* Ba2CdTeO6 (Fm-3m), (110) surface, 8.8 Å film: MACE-MPA-0 (machine-learned potential) specific surface energy 0.9 J m-2
* Ir4Ti4Zr5 (I4/m), (110) facet, film thickness 7.5 Å: HSE (remark: doubtful: it includes the strain energy of another functional's geometry) specific surface energy 2.3 J m-2
* MoV2Nb8 (C2/m), (100) facet, film thickness 7.5 Å: MACE-MPA-0 (machine-learned potential) specific surface energy 2.3 J m-2
* Ba3NF3 (P21/m), (010) facet, film thickness 8.0 Å: GGA-PBEsol specific surface energy 0.5 J m-2
* AlAu6Y (C2/m), (010) facet, film thickness 4.3 Å: r²SCAN specific surface energy 0.9 J m-2
* AgYOSe (R-3m), (11-20) facet, film thickness 3.9 Å: LDA (remark: doubtful: it includes the strain energy of another functional's geometry) specific surface energy 0.8 J m-2
* GaZnRhIr (F-43m), (110) facet, film thickness 8.5 Å: rev-vdW-DF2 (remark: doubtful: it includes the strain energy of another functional's geometry) specific surface energy 2.0 J m-2
* ZrHf3CN2 (R3m), (11-20) facet, film thickness 6.4 Å: r²SCAN specific surface energy 2.6 J m-2
* InRuSc2 (P4/mmm), (110) facet, film thickness 6.9 Å: GGA-PBEsol specific surface energy 1.6 J m-2
* CuAg8 (R-3), (0001) facet, film thickness 13.8 Å: LDA (remark: doubtful: it includes the strain energy of another functional's geometry) specific surface energy 1.1 J m-2
* BaSO4 (Pnma), (100) surface, 13.3 Å film: r²SCAN specific surface energy 0.7 J m-2
* AlFeMn (I4mm), (110) facet, film thickness 9.4 Å: PET-OMat-S (machine-learned potential) specific surface energy 2.3 J m-2